DFT results

Q: What does r2SCAN meta-GGA give for largely disordered TcY in contact with amorphous Al2O3 (remark: a learned potential made the glass; this method failed its lab check)?
A: The effective workfunction Φ_eff is 3.544 eV.

Q: What does a dielectric-dependent hybrid+SOC give for the KTaO3/KNbO3 heterojunction (substrate: CaSnO3(001))?
A: The valence band lineup (first layer measured from the second layer) is -0.205 eV, the calculated Eg(first layer) is 3.811 eV and the calculated Eg(second layer) is 2.936 eV.

Task: estimate the r²SCAN+rVV10 result for columbite CaNb2O6 (010) on top of rhombohedral Sr3P2O8 (01-12).
Answer: work of separation 1.29 J/m2, shortest interatomic distance across the interface 2.21 angstrom and interfacial dipole energy 1.50 eV

Q: What does r²SCAN+rVV10 give for hexagonal HfB2 (10-11) on top of cubic PbSe (110) (remark: this method failed a lab check: work of separation)?
A: The work of separation is 1.66 J/m2.

Task: estimate the r²SCAN+rVV10 result for Ag(111) on TiO2(001) (brookite structure).
Answer: interfacial separation 2.18 angstrom

Task: estimate the r²SCAN+rVV10 result for rhombohedral Sb (0001) on top of orthorhombic Ag2BaSnSe4 (010) (remark: this method failed a lab check: work of separation).
Answer: work of separation 0.28 J/m2

Q: What does r²SCAN+rVV10 with HSE06 band edges give for the chalcopyrite CaGeN2 (110)/rhombohedral GeSb2Te4 (0001) heterojunction?
A: The valence band lineup (film measured from the substrate) is -0.68 eV.

Task: estimate the a dielectric-dependent hybrid+SOC result for β-Al1.5In0.25Ga0.25O3/β-Al0.75In0.25GaO3 on β-Ga2O3(010).
Answer: conduction band lineup (second layer measured from the first layer) -0.465 eV, calculated Eg(first layer) 6.176 eV and calculated Eg(second layer) 5.541 eV

Task: estimate the r²SCAN+rVV10 result for tetragonal LuVO4 (100) on top of olivine-type Ca2GeO4 (101).
Answer: work of separation 1.25 J/m2, shortest interatomic distance across the interface 2.18 angstrom and interfacial dipole energy 2.79 eV

Task: estimate the r²SCAN+rVV10 result for cubic SnTe (111) on top of TiSi2-type RuAl2 (001).
Answer: work of separation 1.46 J/m2, shortest interatomic distance across the interface 2.60 angstrom and interfacial dipole energy -0.18 eV

Task: estimate the r²SCAN with HSE06 band edges result for the YAs/In2AsP (001) interface (remark: this method failed a lab check: a barrier's change between two contacts on one III–V crystal; this method failed a lab check: a barrier's change between two nitrides or other such compounds on Si or Ge).
Answer: n-type barrier height 0.27 eV and p-type barrier height 0.48 eV

Task: estimate the r²SCAN+rVV10 result for cubic BAs (110) on top of tetragonal PbTiO3 (100).
Answer: work of separation 0.81 J/m2, shortest interatomic distance across the interface 1.40 angstrom and interfacial dipole energy 0.99 eV

Task: estimate the r²SCAN+rVV10 with HSE06 band edges result for the monoclinic InNbO4 (010)/tetragonal Ba2HfS4 (001) heterojunction.
Answer: valence band lineup (film measured from the substrate) -1.55 eV and conduction band lineup (film measured from the substrate) 1.69 eV

Task: estimate the r2SCAN meta-GGA result for Ti3Pd in contact with amorphous HfO2 (remark: a learned potential made the glass).
Answer: workfunction of the detached gate metal 3.657 eV and work of separation W_sep without relaxation 3.844 J/m2

Q: What does r²SCAN+rVV10 give for Tl (0001) on top of W-ended WC (0001) (tungsten carbide structure)?
A: The work of separation is 2.09 J/m2, the adhesion work (no more than twice the surface energy of the metal) is 0.94 J/m2, the Young's contact angle is 0 degrees and the interfacial separation is 2.55 angstrom.

Q: What does r²SCAN+rVV10 with HSE06 band edges give for monoclinic TaAs2 (20-1)/tetragonal AlInP2 (100) [zincblende (110)] (remark: this method failed a lab check: a barrier's change between two metals on one substrate)?
A: The n-type barrier height is 0.76 eV and the p-type barrier height is 1.42 eV.